{"compound": "pristine copper (111) substrate", "system": "surface Cu atom (bonded to H and 9 Cu, and to Si of the adsorbate; 0.1 Å above the adsorbate-free surface's top heavy atom) beside intact adsorbed SiH3, coverage 1.14 per nm²", "method": "r²SCAN+rVV10", "bond length Cu-H [Å]": 1.77, "shortest bond length Cu-Cu [Å]": 2.51, "longest bond length Cu-Cu [Å]": 2.60, "bond length Cu-Si (to the adsorbate) [Å]": 2.39}